DFT results

r2SCAN+U predicts that a (102̄) slab of SrCo(CO₃)₂ [No. 2] (outermost layer O, subsurface O and SrCoC₂O₂) has a site-projected magnetic moment of the outermost Co atoms of 2.60 Bohr magnetons.